First-principles data

r²SCAN gives jadarite LiNaHSiB3O8 an elastic constant C33 of 131 GPa, an elastic constant C44 of 33.8 GPa and an elastic constant C66 of 30.0 GPa. SCAN gives phenakite (Be2SiO4) an elastic constant C33 of 408 GPa, an elastic constant C44 of 93.1 GPa and an elastic constant C66 of 98.2 GPa. Experiment gives Be2SiO4 (R-3) a C33 of 391 GPa (phenacite, single crystal, 298 K) and a C44 of 91.4 GPa (phenacite, single crystal, 298 K). HSEsol predicts that FeSiO3 orthopyroxene has an elastic constant C33 of 136 GPa, an elastic constant C44 of 53.3 GPa and an elastic constant C66 of 62.2 GPa. PBE+U gives half-Heusler CoTiSb an elastic constant C33 of 260 GPa, an elastic constant C44 of 70.1 GPa and an elastic constant C66 of 70.1 GPa. r²SCAN+rVV10 gives sphalerite-type CdTe an elastic constant C33 of 53.1 GPa, an elastic constant C44 of 19.4 GPa and an elastic constant C66 of 19.4 GPa. Experiment gives it a C44 of 19.6 GPa (zincblende, 77 K). RPBE gives zinc-blende BP [F-43m] an elastic constant C33 of 330 GPa, an elastic constant C44 of 180 GPa and an elastic constant C66 of 180 GPa. In experiments on it, the C44 is 160 GPa (293 K). r²SCANh predicts that C15 CaAl2 [Fd-3m] has an elastic constant C33 of 124 GPa, an elastic constant C44 of 44.7 GPa and an elastic constant C66 of 44.7 GPa. B3LYP gives pseudobrookite Ti2MgO5 an elastic constant C33 of 260 GPa, an elastic constant C44 of 77.4 GPa and an elastic constant C66 of 58.8 GPa.